First-principles data

formula & space group & system & functional & remark & result \\
\hline
Cu2ZnSiS4 & Pmn21 & As substituting for S (site 1 of 3), 1 in 16 & LDA & doubtful: the moment doesn't fit the electron count, so bands are partly filled on this k-mesh & net μ$_{spin}$ per cell 0.764 μ_B; highest spin moment of any atom 0.266 μ_B \\
BaAg2IrF8 & P2/m & neutral F vacancy (2-fold site), 36-atom cell & HSEsol & - & net μ$_{spin}$ per cell 2 μ_B; highest spin moment of any atom 0.615 μ_B \\
Sb$_{2}$Se$_{2}$Te & R3m & Ni$_{\mathrm{Sb}}$ defect (next to 3 Se and 3 Te), 1/14 substitution & DD-PBE0 & doubtful & net μ$_{spin}$ per cell 3 μ_B \\
Hf$_{4}$Cr$_{3}$C$_{2}$N$_{5}$ & R3m & Zr$_{\mathrm{Hf}}$ defect (site 3 of 4), 8.33% Zr substitution & HSE06 & - & net μ$_{spin}$ per cell 21.94 μ_B; highest spin moment of any atom 2.552 μ_B \\
Ba2BiTaO6 & C2/m & Ni substituting for Bi, 1 in 4 & PBEsol & doubtful: the moment doesn't fit the electron count, so bands are partly filled on this k-mesh & net μ$_{spin}$ per cell 1.891 μ_B; highest spin moment of any atom 1.576 μ_B \\
MgCdZn$_{2}$Te$_{4}$ & P3m1 & Bi$_{\mathrm{Te}}$ defect (next to 4 Zn), 1/16 substitution & WC & doubtful: the moment doesn't fit the electron count, so bands are partly filled on this k-mesh & net μ$_{spin}$ per cell 0.528 μ_B; highest spin moment of any atom 0.218 μ_B \\
RbAcIn$_{2}$Br$_{6}$ & R3 & Hg$_{\mathrm{In}}$ defect (site 1 of 2), 1/6 substitution & r2SCAN & - & net μ$_{spin}$ per cell 1 μ_B; highest spin moment of any atom 0.378 μ_B \\
Na2BiInSe4 & P2/m & neutral Na vacancy (site 2 of 2), 32-atom cell & vdW-DF2 & doubtful & net μ$_{spin}$ per cell 0.409 μ_B; highest spin moment of any atom 0.024 μ_B \\
orthorhombic SiSe$_{2}$ & - & Ir$_{\mathrm{Si}}$ defect, 1/12 substitution & PBEsol & - & net μ$_{spin}$ per cell 1 μ_B; highest spin moment of any atom 0.385 μ_B \\
Sc$_{2}$ZnO$_{4}$ spinel & - & In$_{\mathrm{Zn}}$ defect, 1/4 substitution & HSE06 & doubtful & net μ$_{spin}$ per cell 0.500 μ_B; highest spin moment of any atom 0.102 μ_B \\
hafnon (HfSiO$_{4}$) & - & Ru$_{\mathrm{Si}}$ defect, 1/8 substitution & r2SCAN & doubtful: two programs disagree under PBEsol & net μ$_{spin}$ per cell 2 μ_B; highest spin moment of any atom 1.058 μ_B \\
Rb4MnBr6 & R-3c & neutral O interstitial, 44-atom cell & LDA & - & net μ$_{spin}$ per cell 20 μ_B; highest spin moment of any atom 4.791 μ_B \\
Al$_{6}$PAs$_{5}$ & P-4m2 & neutral V$_{\mathrm{As}}$ defect (site 1 of 3), supercell size: 48 atoms & PBEsol & doubtful & net μ$_{spin}$ per cell 1 μ_B \\
CsLiCd$_{3}$O$_{4}$ & Cm & neutral V$_{\mathrm{Cd}}$ defect (site 1 of 3), supercell size: 27 atoms & PBEsol+SOC & - & net μ$_{spin}$ per cell 1.996 μ_B; highest spin moment of any atom 0.533 μ_B; largest orbital moment magnitude on any atom 0.007 μ_B \\
stannite Cu2CdSnSe4 & I-42m & Ni substituting for Cu, 1 in 8 & r2SCAN & - & net μ$_{spin}$ per cell 1.074 μ_B; highest spin moment of any atom 0.891 μ_B \\
Sc$_{3}$NO$_{3}$ & P2$_{1}$/m & Si$_{\mathrm{N}}$ defect, 1/4 substitution & r²SCAN+D3(BJ)-ATM & - & net μ$_{spin}$ per cell 1 μ_B; highest spin moment of any atom 0.299 μ_B \\
Mg$_{2}$Cr$_{3}$GaS$_{8}$ & R-3m & neutral Mg$_{\mathrm{Cr}}$ defect, supercell size: 28 atoms & r²SCAN+rVV10 & not the ground state & net μ$_{spin}$ per cell 14 μ_B; highest spin moment of any atom 2.886 μ_B \\
MgCd$_{2}$Zn$_{3}$S$_{6}$ & P3m1 & Cl$_{\mathrm{S}}$ defect (site 3 of 6), 1/24 substitution & r2SCAN & doubtful: the moment doesn't fit the electron count, so bands are partly filled on this k-mesh & net μ$_{spin}$ per cell 0.555 μ_B; highest spin moment of any atom 0.020 μ_B \\
CsH$_{4}$AlO$_{2}$F$_{4}$ & C2/c & neutral Al$_{\mathrm{i}}$ defect, supercell size: 24 atoms & PBEsol & - & net μ$_{spin}$ per cell 1 μ_B \\
ScCd3InO6 & R3m & Zn substituting for In, 1 in 4 & WC & doubtful: a missing or small moment may come from starting with too little spin, or none & net μ$_{spin}$ per cell 0.000 μ_B; highest spin moment of any atom 0.000 μ_B \\
ReO3-type WO$_{3}$ & - & Re$_{\mathrm{W}}$ defect, 1/8 substitution & PBEsol & doubtful & net μ$_{spin}$ per cell 0.330 μ_B; highest spin moment of any atom 0.055 μ_B \\
Mg$_{2}$SiO$_{4}$ & Fd-3m & Br$_{\mathrm{O}}$ defect, 1/32 substitution & r²SCAN+rVV10 & - & net μ$_{spin}$ per cell 1 μ_B; highest spin moment of any atom 0.122 μ_B \\
ScAuOSe & P2$_{1}$ & neutral Se$_{\mathrm{Au}}$ defect (2-fold site), supercell size: 32 atoms & r2SCAN & doubtful & net μ$_{spin}$ per cell 0.332 μ_B; highest spin moment of any atom 0.069 μ_B \\
In2Al3As5 & Cm & neutral Al-on-As antisite (site 3 of 5), 30-atom cell & r2SCAN & doubtful: the moment doesn't fit the electron count, so bands are partly filled on this k-mesh & net μ$_{spin}$ per cell 0.900 μ_B; highest spin moment of any atom 0.163 μ_B \\